First-principles data

[r2SCAN] elemental silicon, Ca_{i} center, spin-polarized, total moment 0 μB at charge state +2 and 1 μB at charge state +1 (remark: other motions may carry the capture; depends on the cell's size; from an extrapolated curve; such barriers missed their lab check, and real ones can be far lower): electron capture barrier from Marcus theory (initial charge state +2) = 0.70 eV